Task: estimate the r²SCAN result for the germanium–aluminum complex (Ge_{Si}–Al_{Si}) in low quartz (silica) (net spin 2 μB at charge +1 and 1 μB at charge 0, in a metastable form at charge +1) (remark: the pair isn't bound at some charges; one charge would lose its carrier to a band; depends on the cell's size; from an extrapolated curve; such values missed their lab check).
Answer: relaxation energy (charge +1, from the geometry of charge 0) 0.37 eV and Huang Rhys factor (charge +1, from the geometry of charge 0) 4.3

Task: estimate the DD-r2SCAN result for the tin–carbon complex (Sn_{Hf}–C_{O}) in monoclinic hafnium oxide (space group P2₁/c) (on the O site with 3 Hf neighbours at a mean 2.08 Å, net spin 2 μB at charge 0 and 1 μB at charge -1, in a metastable form at charge -1) (remark: one charge is never the lowest (negative U); the spin is unsure; such values missed their lab check).
Answer: relaxation energy (charge 0, from the geometry of charge -1) 1.07 eV, Huang Rhys factor (charge 0, from the geometry of charge -1) 28, effective phonon energy (charge 0, along the 0/-1 configuration coordinate) 32 meV, relaxation energy (charge -1, from the geometry of charge 0) 1.11 eV, Huang Rhys factor (charge -1, from the geometry of charge 0) 28 and effective phonon energy (charge -1, along the 0/-1 configuration coordinate) 33 meV

Task: estimate the HSE06 result for the antimony–carbon complex (Sb_{Si}–C_{Si}) in diamond cubic silicon (net spin 1 μB at charge 0 and 0 μB at charge -1) (remark: such values missed their lab check).
Answer: relaxation energy (charge 0, from the geometry of charge -1) 0.21 eV, Huang Rhys factor (charge 0, from the geometry of charge -1) 8.5, effective phonon energy (charge 0, along the 0/-1 configuration coordinate) 24 meV, relaxation energy (charge -1, from the geometry of charge 0) 0.18 eV, Huang Rhys factor (charge -1, from the geometry of charge 0) 6.6 and effective phonon energy (charge -1, along the 0/-1 configuration coordinate) 27 meV

Q: What does r²SCAN give for Au on Zr's site in monoclinic ZrO2 (space group P21/c) (net spin 0 μB at charge +1 and 1 μB at charge 0) (remark: one charge is never the lowest (negative U); such values missed their lab check)?
A: The relaxation energy (charge 0, from the geometry of charge +1) is 2.75 eV.

Q: What does HSE06 give for rhenium on the aluminum site (Re_{Al}) in wurtzite aluminum nitride (net spin 0 μB at charge 0 and 1 μB at charge -1, in a metastable form at charge -1) (remark: such values missed their lab check)?
A: The relaxation energy (charge 0, from the geometry of charge -1) is 0.77 eV, the Huang Rhys factor (charge 0, from the geometry of charge -1) is 14, the effective phonon energy (charge 0, along the 0/-1 configuration coordinate) is 46 meV, the relaxation energy (charge -1, from the geometry of charge 0) is 0.69 eV, the Huang Rhys factor (charge -1, from the geometry of charge 0) is 14 and the effective phonon energy (charge -1, along the 0/-1 configuration coordinate) is 41 meV.

Q: What does HISS give for the hydrogen–nitrogen complex (Hᵢ–N_{O}) in IGZO (space group P2/m) (with its cations ordered, on the O site with 2 Ga + 2 Zn neighbours at a mean 2.03 Å, net spin 1 μB at charge +1 and 0 μB at charge 0, in a metastable form at charge +1) (remark: one charge is never the lowest (negative U); the pair isn't bound at some charges; such values missed their lab check)?
A: The relaxation energy (charge +1, from the geometry of charge 0) is 1.23 eV, the Huang Rhys factor (charge +1, from the geometry of charge 0) is 35, the effective phonon energy (charge +1, along the +1/0 configuration coordinate) is 31 meV, the relaxation energy (charge 0, from the geometry of charge +1) is 1.72 eV, the Huang Rhys factor (charge 0, from the geometry of charge +1) is 42 and the effective phonon energy (charge 0, along the +1/0 configuration coordinate) is 38 meV.

Q: What does HISS give for La on Al's site in alpha-Al2O3 (space group R-3c) (net spin 1 μB at charge +1 and 0 μB at charge 0) (remark: such values missed their lab check)?
A: The relaxation energy (charge +1, from the geometry of charge 0) is 1.27 eV, the Huang Rhys factor (charge +1, from the geometry of charge 0) is 23, the effective phonon energy (charge +1, along the +1/0 configuration coordinate) is 46 meV, the relaxation energy (charge 0, from the geometry of charge +1) is 1.94 eV, the Huang Rhys factor (charge 0, from the geometry of charge +1) is 32 and the effective phonon energy (charge 0, along the +1/0 configuration coordinate) is 55 meV.

Task: estimate the DD-r2SCAN result for the hydrogen–vacancy complex (Hᵢ–Va_{C}) in carbon (space group Fd3̄m) (net spin 0 μB at charge +1 and 1 μB at charge 0) (remark: may be a broken-symmetry spin state; such values missed their lab check).
Answer: relaxation energy (charge +1, from the geometry of charge 0) 0.13 eV, Huang Rhys factor (charge +1, from the geometry of charge 0) 1.3, effective phonon energy (charge +1, along the +1/0 configuration coordinate) 105 meV, relaxation energy (charge 0, from the geometry of charge +1) 0.15 eV, Huang Rhys factor (charge 0, from the geometry of charge +1) 1.4 and effective phonon energy (charge 0, along the +1/0 configuration coordinate) 111 meV

Task: estimate the DD-r2SCAN result for ruthenium on the silicon site (Ru_{Si}) in 3C-silicon carbide (net spin 1 μB at charge +1 and 0 μB at charge 0) (remark: such values missed their lab check).
Answer: relaxation energy (charge +1, from the geometry of charge 0) 0.23 eV, Huang Rhys factor (charge +1, from the geometry of charge 0) 2.7, effective phonon energy (charge +1, along the +1/0 configuration coordinate) 73 meV, relaxation energy (charge 0, from the geometry of charge +1) 0.23 eV, Huang Rhys factor (charge 0, from the geometry of charge +1) 2.7 and effective phonon energy (charge 0, along the +1/0 configuration coordinate) 75 meV

Q: What does r²SCAN give for vanadium (V, which isn't a vacancy) on Al's site in rhombohedral LaAlO3 (space group R-3c) (net spin 2 μB at charge 0 and 3 μB at charge -1) (remark: such values missed their lab check)?
A: The relaxation energy (charge 0, from the geometry of charge -1) is 0.87 eV, the Huang Rhys factor (charge 0, from the geometry of charge -1) is 20, the effective phonon energy (charge 0, along the 0/-1 configuration coordinate) is 35 meV, the relaxation energy (charge -1, from the geometry of charge 0) is 0.83 eV, the Huang Rhys factor (charge -1, from the geometry of charge 0) is 19 and the effective phonon energy (charge -1, along the 0/-1 configuration coordinate) is 34 meV.

Q: What does HISS give for magnesium on the germanium site (Mg_{Ge}) in hexagonal germanium dioxide (net spin 0 μB at charge 0 and 1 μB at charge -1, in a metastable form at charge 0) (remark: it has rearranged away from the named sites; a lower electronic state was found; from an extrapolated curve; such values missed their lab check)?
A: The relaxation energy (charge -1, from the geometry of charge 0) is 5.18 eV.

Q: What does HSE06 give for the oxygen–hydrogen complex (Oᵢ–Hᵢ) in bixbyite indium oxide (space group Ia3̄) (net spin 1 μB at charge +2 and 0 μB at charge +1, in a metastable form at charge +2) (remark: the pair isn't bound at some charges; from an extrapolated curve; such values missed their lab check)?
A: The relaxation energy (charge +2, from the geometry of charge +1) is 1.24 eV and the Huang Rhys factor (charge +2, from the geometry of charge +1) is 36.

Q: What does HSE06 give for the carbon–carbon complex (C_{Ge}–C_{Ge}) in diamond-cubic germanium (space group Fd3̄m) (net spin 0 μB at charge 0 and 1 μB at charge -1) (remark: a lower electronic state was found; the pair isn't bound at some charges; from an extrapolated curve; such values missed their lab check)?
A: The relaxation energy (charge -1, from the geometry of charge 0) is 0.90 eV.

Q: What does r²SCAN give for the vacancy–vacancy complex (Va_{Zr}–Va_{O}) in ordered Hf₀.₅Zr₀.₅O₂ (space group Pc) (on the O site with 2 Hf + 2 Zr neighbours at a mean 2.19 Å, net spin 0 μB at charge +2 and 1 μB at charge +1, in a metastable form at charge +1) (remark: a lower electronic state was found; such values missed their lab check)?
A: The relaxation energy (charge +2, from the geometry of charge +1) is 1.50 eV.

Task: estimate the HISS result for manganese on the titanium site (Mn_{Ti}) in anatase titanium dioxide (space group I4₁/amd) (net spin 3 μB at charge 0 and 4 μB at charge -1) (remark: such values missed their lab check).
Answer: relaxation energy (charge 0, from the geometry of charge -1) 1.24 eV, Huang Rhys factor (charge 0, from the geometry of charge -1) 20, effective phonon energy (charge 0, along the 0/-1 configuration coordinate) 56 meV, relaxation energy (charge -1, from the geometry of charge 0) 1.29 eV, Huang Rhys factor (charge -1, from the geometry of charge 0) 22 and effective phonon energy (charge -1, along the 0/-1 configuration coordinate) 54 meV

Task: estimate the HISS result for sulfur on the oxygen site (S_{O}) in monoclinic gallium oxide (on the O site with 3 Ga neighbours at a mean 1.91 Å, net spin 1 μB at charge +3 and 0 μB at charge +2) (remark: one charge is never the lowest (negative U); such values missed their lab check).
Answer: relaxation energy (charge +3, from the geometry of charge +2) 1.23 eV, Huang Rhys factor (charge +3, from the geometry of charge +2) 36, effective phonon energy (charge +3, along the +3/+2 configuration coordinate) 29 meV, relaxation energy (charge +2, from the geometry of charge +3) 1.32 eV, Huang Rhys factor (charge +2, from the geometry of charge +3) 37 and effective phonon energy (charge +2, along the +3/+2 configuration coordinate) 31 meV

Q: What does DD-r2SCAN give for chlorine on the oxygen site (Cl_{O}) in C-type yttrium oxide (net spin 0 μB at charge +1 and 1 μB at charge 0) (remark: such values missed their lab check)?
A: The relaxation energy (charge +1, from the geometry of charge 0) is 1.36 eV, the Huang Rhys factor (charge +1, from the geometry of charge 0) is 36, the effective phonon energy (charge +1, along the +1/0 configuration coordinate) is 34 meV and the effective phonon energy (charge 0, along the +1/0 configuration coordinate) is 35 meV.

Task: estimate the HSE06 result for vanadium on the silicon site in sinoite (disilicon dinitride oxide) (net spin 1 μB at charge 0 and 2 μB at charge -1) (remark: such values missed their lab check).
Answer: relaxation energy (charge 0, from the geometry of charge -1) 0.94 eV, Huang Rhys factor (charge 0, from the geometry of charge -1) 15, effective phonon energy (charge 0, along the 0/-1 configuration coordinate) 53 meV, relaxation energy (charge -1, from the geometry of charge 0) 0.94 eV, Huang Rhys factor (charge -1, from the geometry of charge 0) 16 and effective phonon energy (charge -1, along the 0/-1 configuration coordinate) 51 meV